Computed values

1. hexagonal ordered WI₁.₅Cl₁.₅ (P-62m): r²SCAN+U+rVV10 density 5.03 g/cm³